Calculated properties

Compound, Space group, Method, Result
Dy2PrTl3Te6, No. 12, r2SCAN+rVV10 shifted to the HSE06 gap, refractive index for 589 nm light polarised parallel to the b-axis 3.54; refractive index at 589 nm in a direction 4° from the a axis 3.55; refractive index at 589 nm nearly normal to the ab plane 3.58
Ir6RuTi, No. 123, DFT-r2SCAN, atomic volume 14.2 A^3/atom